Calculated properties

Formula, Symmetry, Case, Functional, Calculated band gap [eV]
CdLiCsTe₂, I4̄m2, -, SOGGA, 1.57
SnSrS₃, C2/m, -, HSE06, 1.48
Ga₂HgS₂Se₂, C2, sheared by +1.5% between the [100] and [010] axes, ωB97X, 6.41
BiRuTiLi, F4̄3m, fixed LiTiRuSb cell, AM05, 0.86